Compound	Case	Theory	Remark	Result
surface reaction Si3H8(a) → SiH3SiH2(a) + SiH3(a) on Si-terminated CoSi2(111) with Co preadsorbed at 5.4 atoms nm⁻²	slab area 1.12 × 10⁻¹⁴ cm² per cell	harmonic transition-state theory on r²SCAN+rVV10//rev-vdW-DF2	the same calculation in rev-vdW-DF2 missed its lab check on clean surfaces' barriers; may include the slab's own magnetism; the program warned about an electronic state; the path may rise further; only an estimate, as no saddle converged	log10 of the backward rate constant in s⁻¹ (300 °C, per site at unit coverages) -12.2
aqueous cleavage of the Ge-Ge bond of GeH2-Ge on an edge of a ten-atom cage cut from germanium and capped with H, as on a (100) face (a cluster model of germanium) by water	direct pathway with no adduct intermediate, in pure water, 3 extra water molecules treated explicitly	ωB97M-V/C-PCM//B3LYP-D4	this method missed its lab check	Gibbs energy of the reactant complex relative to the separated reactants (25 °C) 33.1 kJ/mol; Gibbs energy of the first intermediate relative to the separated reactants (with the bond broken and a new group on the center, 25 °C) 167.5 kJ/mol; Gibbs energy of the second intermediate relative to the separated reactants (with the bond broken and a new group on the center, 25 °C) 161.2 kJ/mol; Gibbs energy of the third transition state relative to the separated reactants (H transfer, 25 °C) 163.9 kJ/mol; Gibbs energy of the product complex relative to the separated reactants (25 °C) 66.2 kJ/mol
reaction in which H2O2 in water oxidizes the germanium–silicon bond of the SiGe model cluster Ge(SiH3)2(OH)-SiH3	stepwise oxidation mechanism, 3 additional explicit waters, etchant concentration 1 mol/L	ωB97M-V/C-PCM//B3LYP-D4	this method missed its lab check; ωB97M-V's barriers for Ge and SiGe are far above those from measured etch rates	Gibbs energy barrier at 25 °C (largest rise from the reactants or any minimum reached first) 85.2 kJ/mol; log10 of the Eyring rate per bond in s⁻¹ (25 °C, 1 mol/L of etchant) -2.1
aqueous cleavage of the Si-C bond of SiF3-CH2SiH3 (a cluster model of SiC or SiCO) by water (helped by ethylenediamine)	explicit solvation by 3 further H2O, 1 mol dm⁻³ etchant, associative mechanism as an alternative to the lowest route found	ωB97M-V/C-PCM//B3LYP-D4	this method missed its lab check	Gibbs energy barrier at 25 °C (largest rise from the reactants or any minimum reached first) 140.6 kJ/mol
BCl2 + GeH3Cl abstraction channel of the gas-phase BCl3 + GeH3 reaction	-	transition-state theory with Eckart tunneling on r²SCAN-D4//ωB97X-D3(BJ)	-	log10 of the rate constant in cm³ molecule⁻¹ s⁻¹ (100 °C, high-pressure limit) -24.1; log10 of the rate constant in cm³ molecule⁻¹ s⁻¹ (200 °C, high-pressure limit) -21.8; log10 of the rate constant in cm³ molecule⁻¹ s⁻¹ (300 °C, high-pressure limit) -20.3; log10 of the rate constant in cm³ molecule⁻¹ s⁻¹ (400 °C, high-pressure limit) -19.2
germanium-I	indium-sulfur pair (In_Ge–S_Ge), at the measured lattice, charge +1, atom: In with 3 Ge at 2.56 Å and 1 S at 2.68 Å, part of the defect	r²SCAN	-	Bader charge of In (ground state) 0.54 e
gas-phase dissociative electron attachment e⁻ + NbO(OH)(OiPr)2 → NbO(OiPr)2⁻ + OH	-	PBE0-D3(BJ)//ωB97X-D3(BJ)	not checked against measurements	thermochemical threshold energy at 0 K 4.26 eV
amorphous SiO2 with 1.4 free OH per nm²	etch step (*O)SiF3 + HCl(g) → *OH + SiClF3(g) (HCl breaking the last Si-O back bond; once the site has reacted with 2 HF), at the Si that starts bonded to F at 1.56, F at 1.57, F at 1.58 and O at 1.59 Å, whose 1.59 Å bond breaks, 1.45 nm² cell	r²SCAN+rVV10	one patch of a glass that a learned potential made; one site of one small amorphous model; the surface is metastable, as it has a lower form	change in the cell's outward dipole (after the step, with any gaseous product gone, from the surface before the step) -0.02 e Å